r²SCAN+rVV10 predicts that O* on clean Nb(110) (adsorbate surface density 0.81 × 10¹⁸ m⁻²) (remark: this method missed its lab check) has an adsorption energy (negative if bound) of -7.99 eV and an adsorption energy (against half a free O2 molecule) of -5.16 eV.

PBE0-D3(BJ)//ωB97X-D3(BJ) predicts that dissociative electron ionisation of an isolated MoBr₃ molecule into MoBr₂⁺, atomic bromine and 2 outgoing electrons (remark: not checked against measurements) has a thermochemical threshold energy at 0 K of 11.75 eV.

PBEsol on HSE06 geometries predicts that Al on the Hf site complexed with an O monovacancy in ordered Hf₀.₅Zr₀.₅O₂ in Pc, monoclinic (polar orthorhombic phase, Hf and Zr in alternate (001) planes, charge 0, spin 1/2, on the O site with 2 Hf and 2 Zr at a mean 2.19 Å, about C1 symmetry, nucleus: Hf with 6 O at 2.03 to 2.21 Å, with the most spin) (remark: hardly checked against measurements for such a metal; the isotropic part lacks core polarization) has an isotropic ¹⁷⁷Hf hyperfine coupling a of 126 MHz and an axial ¹⁷⁷Hf hyperfine coupling b (A∥ = a + 2b) of 10.4 MHz.

HSE06 on r²SCAN geometries gives an O atom (bonded to 3 In and 1 Zn at 2.00 to 2.22 Å) in a-InGaZnO₄ model prepared by cooling at 270 K/ps (undefected host, quenched structure no. 6) (remark: such values missed their lab check; a learned potential made the glass; the sign means little, as η is near 1) a quadrupole coupling C_Q of ¹⁷O of -2.09 MHz.

rev-vdW-DF2 gives a layer of atomic H on the Pt(111) surface (14.8 at./nm² of H) (remark: this method missed its lab check on pure metals) a mean adsorption energy per H atom (H taken from gaseous ½ H2, negative if exothermic) of -0.39 eV.

optB88-vdW//r²SCAN+rVV10 gives the reaction [C5H7O2]* + Ru(cymene)(chd) → [C5H7O2]Ru(cymene)* + chd (Ru(cymene)(chd) = (1,3-cyclohexadiene)(p-cymene)ruthenium) at a full inhibitor layer of acetylacetone (enol) (bound by Hacac → C5H7O2* + ½ H2; 2.5 per nm²) on bare (0001) face of ruthenium (1.57 nm² of surface per supercell) (remark: not checked against measurements; other bonds change too) a reaction energy (from the separated reactants to the separated products) of 1.97 eV.

r²SCAN+rVV10 predicts that dysprosium-doped wurtzite AlN (4.17% of cation sites) (fully relaxed, single Al₄₆Dy₂N₄₈ SQS, single domain) (remark: not checked against measurements) has a piezoelectric constant e33 of 1.56 C/m², a piezoelectric constant e31 of -0.61 C/m², a piezoelectric constant e15 of -0.34 C/m² and a piezoelectric constant e31,f of a clamped film of -1.10 C/m².

harmonic transition-state theory on optB88-vdW//rev-vdW-DF2 predicts that the reaction CH3CC* → CH2CC* + H* on Si-terminated CoSi2(111) (remark: the same calculation in rev-vdW-DF2 missed its lab check on barriers) has a log10 of the forward rate constant in s⁻¹ (200 °C) of -2.0, a log10 of the forward rate constant in s⁻¹ (300 °C) of 0.6, a log10 of the forward rate constant in s⁻¹ (400 °C) of 2.4 and a log10 of the backward rate constant in s⁻¹ (300 °C, per site at unit coverages) of 4.1.

r²SCAN+rVV10 predicts that InMe3 adsorbed on bare rutile TiO2(110) (coverage 0.87 per nm², reacted: split into InC2H6 (on O) and CH3 (on O), 1 In-C bond opened) (remark: not checked against measurements; electrons probably enter the slab's conduction band, so it's sensitive to the cell and method; depends on the slab's thickness; other products may be lower) has a reactive adsorption energy from the gas (negative if exothermic) of -1.52 eV.

r²SCAN on r²SCAN+rVV10 geometries gives intact adsorbed AlMe2(OiPr) on hydroxylated α-Al₂O₃(0001) termination with 15.3 μ-OH/nm² (adsorbed at a surface density of 0.73 × 10¹⁴ per cm²) a shift of the vacuum level by the adsorbate (relative to the adsorbate-free surface) of 0.72 eV.

r²SCAN + transition-state theory predicts that oxygen vacancy in amorphous In–Zn–O (In:Zn = 1:3) (number of atoms: 153, sample index: 5) (remark: a learned potential made the glass; not checked against measurements) has a log10 of the defect's diffusivity in cm²/s (at 100 °C, Fermi level at the conduction band minimum, with trapping at charge 0) of -15.1, a log10 of the defect's diffusivity in cm²/s (at 200 °C, Fermi level at the conduction band minimum, with trapping at charge 0) of -12.1, a log10 of the defect's diffusivity in cm²/s (at 300 °C, Fermi level at the conduction band minimum, with trapping at charge 0) of -10.1 and a log10 of the defect's diffusivity in cm²/s (at 400 °C, Fermi level at the conduction band minimum, with trapping at charge 0) of -8.7.

r²SCAN+rVV10 predicts that SiMeCl3 adsorbed on bare Ir(111) (coverage 0.98 per nm², intact) (remark: at best metastable, as a reacted form is lower in r2SCAN+rVV10) has a deformation energy of the surface of 0.01 eV, a deformation energy of the adsorbate of 0.01 eV, an interaction energy of the deformed adsorbate and surface of -0.67 eV and a nonlocal dispersion term of the adsorption energy of -0.50 eV.

HSE06 predicts that Sn on In's site in CuAu-I ordered InGaAs2 in P-4m2 (an ordered alloy, in its lowest form at each charge) (remark: not checked against measurements) has a relaxation volume (charge +1, Fermi level at the valence band top) of 2.4 Å³, a relaxation volume (charge +1, Fermi level at the conduction band bottom) of 19.1 Å³, a slope of the formation energy with tensile biaxial strain in the (001) plane (charge +1, Fermi level at the valence band top) of -52 meV/% and a slope of the formation energy with tensile strain under uniaxial stress along [100] of the tetragonal cell (charge +1, Fermi level at the valence band top) of -25 meV/%.

HSE06 gives As on the W site in 2H-tungsten disulfide (remark: a further charge may be stable; this method missed its lab check) a highest stable charge of 0.00 e.

r²SCAN predicts that a Zn atom (with a share of the trapped electrons; neighbours O at 1.98 and 2.07 Å; nearest metal Zn at 2.41 Å; 2.55 Å from the defect) at an O vacancy holding one H (charge -1; as H on metal; the missing O was bonded to 2 In and 2 Zn; nearest metals In at 2.2 Å, In at 2.2 Å, Zn at 2.5 Å, Zn at 2.9 Å and Zn at 3.0 Å) in a-In–Ga–Zn–O with cation ratio In:Ga:Zn = 2:1:2 (remark: a learned potential made the glass; it may ionize in a larger cell; metals trap two of the electrons, and in HSE06 such forms are almost never as stable as charge +1; includes a lasting rearrangement of the glass) has a gain of s electrons in the atom's sphere (relative to the same atom without the defect) of 0.17.

r²SCAN with HSE06 band edges predicts that Ge on Sc's site in cubic Sc2O3 in Ia-3 (on the 8a site with 6 O neighbours at a mean 2.12 Å, with the pure elements as reservoirs) (remark: not checked against measurements) has a formation energy with Fermi level in mid gap of 5.65 eV and a most stable charge with Fermi level in mid gap of 1 e.

r²SCAN+rVV10//rev-vdW-DF2 predicts that solid Ru(C5H4F)2 (C5H4F has SMILES Fc1cc[cH-]c1) (molecular crystal, space group P21/c, Z = 4 in the primitive cell, hypothetical structure based on the Fe analogue) (remark: the same calculation in rev-vdW-DF2 missed its lab check on differences between like compounds) has a static sublimation energy (no vibrations) of 108.6 kJ/mol and a sublimation enthalpy at 298 K of 102.7 kJ/mol.

CCSD(T)//ωB97X-D3(BJ) predicts that the gas-phase dissociative ionization e⁻ + RuMeF3 → RuMeF2⁺ + F + 2 e⁻ (remark: not checked against measurements; a ground state's spin is unsure) has a thermochemical threshold energy at 0 K of 12.85 eV.

r²SCAN+rVV10 with PBEsol's Born charges and ε∞ gives anatase TiO2 with 1 Mg for Ti and 2 Ta for Ti in 8 formula units (lowest arrangement found, stress-free, space group Cm, the ideal anatase cell's axes a ≤ b, single domain at 0 K and fixed strain) (remark: this method missed its lab check; the cell is polar, so this may be a frozen ferroelectric's response) a permittivity between fields of ±1 MV/cm (along b) of 65.1, a polarization induced by 1 MV/cm (along b, in the stiffer sense) of 5.52 μC/cm², an energy density stored at 1 MV/cm (along b, in the stiffer sense) of 2.57 J/cm³, a polarization induced by 1 MV/cm (along b, in the softer sense) of 5.83 μC/cm² and an energy density stored at 1 MV/cm (along b, in the softer sense) of 2.71 J/cm³.

r²SCAN gives crystalline silicon (Fd-3m) doped to 1.5×10²¹ cm⁻³ with substitutional bismuth (3.12 atomic percent) (neutral dopants in a periodic supercell, undoped r2SCAN lattice parameters, without SOC) (remark: the same calculation in HSE06 missed its lab check) a calculated change in the band gap (undoped host with as many electrons in jellium) of -0.016 eV, an optical effective mass (undoped host with as many electrons in jellium) of 0.368 m_e and a unscreened plasma energy (undoped host with as many electrons in jellium) of 2.41 eV.

r²SCAN+rVV10 gives the band of the wag of SiH2 bonded to two Si (mixed with the bend of SiH bonded to Cl and two Si; one mode per cell) at the reacting site before the step Cl* + H* → HCl(g) (with both atoms from the first of two neighbouring top atoms that aren't dimerised (SiH-Cl and SiH-H); each site atom also has an outer H) on otherwise H-covered Si(001)-2×1 (2.4 nm² cell) a harmonic wavenumber of 656 cm-1 and a harmonic wavenumber with D in place of H of 497 cm-1.

HSE06 predicts that interstitial O in amorphous In-Ga-Zn oxide (In:Ga:Zn = 1:3:2) (at a site where it rests at charge 0 as a peroxide ion, with O bonded to Ga at 1.87 Å, Zn at 2.03 Å, and O bonded to Zn at 2.13 Å, In at 2.20 Å, Fermi level at the conduction band minimum, against ½O2) (remark: a learned potential made the glass; not checked against measurements, and a related check on crystals missed; one site in one model) has a formation energy (charge -2) of -1.25 eV.

r²SCAN+rVV10 gives a surface Mo atom (bonded to 10 Mo, and to C of the adsorbate; level with the adsorbate-free surface's top heavy atom; one of 2 alike) beside the adsorbed product of the step ZnEt2 → ZnEt* + Et* on adsorbate-free Mo (110) facet (adsorbed at a surface density of 0.89 × 10¹⁴ per cm²) (remark: the product may have lower forms) a shortest bond length Mo-Mo of 2.66 Å, a longest bond length Mo-Mo of 3.15 Å and a bond length Mo-C (to the adsorbate) of 2.47 Å.

binary-encounter-Bethe (BEB) theory on Hartree-Fock orbitals with an ωB97M-V threshold gives gaseous Ru(CO)3(PF3) (name: tricarbonyl(trifluorophosphine)ruthenium) (remark: not checked against measurements; Hartree-Fock's electronic state may differ from DFT's) a total electron-impact ionization cross section at 10 eV of 0.267 Å², a total electron-impact ionization cross section at 12 eV of 0.835 Å², a total electron-impact ionization cross section at 15 eV of 1.88 Å², a total electron-impact ionization cross section at 20 eV of 3.97 Å², a total electron-impact ionization cross section at 30 eV of 9.20 Å² and a total electron-impact ionization cross section at 50 eV of 14.6 Å².

CCSD(T)//PBE0-D3(BJ) predicts that the gas-phase reaction SbH2(iBu) → SbH + isobutane (remark: not checked against measurements) has a reaction enthalpy at 298 K of 62.8 kJ/mol.

scalar-relativistic r²SCAN predicts that the Mo–W pair (neutral atoms, isolated) (lowest-lying state found, unrestricted orbitals) has a net number of unpaired spins (1.5 Å apart) of 0.00, a net number of unpaired spins (1.6 Å apart) of 0.00 and a net number of unpaired spins (1.8 Å apart) of 0.00.

optB88-vdW//rev-vdW-DF2 predicts that AlI on Al-terminated gamma-TiAl(110) (remark: the same calculation in rev-vdW-DF2 missed its lab check) has an adsorption energy (negative if bound) of -2.39 eV and a formation energy (against Al(s), HI(g) and H2(g)) of -2.07 eV.

r²SCAN + harmonic transition-state theory gives V_O near the a-SiO₂/a-InGaZnO₄ interface (0.8 Å into the amorphous InGaZnO4 from interface 1, total charge +1, reaction: H in the O vacancy → the vacancy + H on a nearby anion) (remark: one path at one site in one model; only H's modes are counted; no tunnelling; not checked against measurements) a kinetic isotope effect on the forward rate, hydrogen over deuterium (at 125 °C) of 2.4 and a kinetic isotope effect on the forward rate, hydrogen over deuterium (at 400 °C) of 1.8.

r²SCAN+rVV10 predicts that tetragonal (P42/nmc) Hf0.5Zr0.5O2 with Ce on 37.5% of the cation sites (stress-free, one quasi-random Ce12Hf10Zr10O64 cell) (remark: not checked against measurements; the tetragonal cell is distorted, and is tetragonal only on average) has a mean optical permittivity of 5.73.

HISS predicts that interstitial H near the interface of Si3N4 on the polar faces of Al0.25Ga0.75N (3.6 Å into the Al0.25Ga0.75N from interface 1, the metal face, (0001), of Al0.25Ga0.75N against Si3N4, bonded to 1 N at charge +1, bonded to 1 Al + 2 Ga at charge -1, Fermi level at the VBM of Al0.25Ga0.75N, against H2 molecules) (remark: one site in one model; its depth differs with its charge; not checked against measurements) has a formation energy (charge -1) of 5.49 eV.

r²SCAN + harmonic transition-state theory gives a Si dangling bond (three O back bonds) near the SiO₂/Si(001) interface (model 3) (3.6 Å into the amorphous SiO2 from interface 2, total charge 0, reaction: Si• + NH3 → Si-NH2 + H) (remark: one path at one site in one model; the bonds that change differ from those named; the products have a lower arrangement; only H's modes are counted; no tunnelling; not checked against measurements) a kinetic isotope effect on the reverse rate, hydrogen over deuterium (at 125 °C) of 1.3 and a kinetic isotope effect on the reverse rate, hydrogen over deuterium (at 400 °C) of 1.4.

ωB97X-D3(BJ) gives gaseous MoI3⁺ (triplet, cation of: molybdenum triiodide) a shortest Mo-I distance (center to ligand) of 2.468 Å, a longest Mo-I distance (center to ligand) of 2.483 Å, a smallest I-Mo-I angle of 113 degrees and a largest I-Mo-I angle of 124 degrees.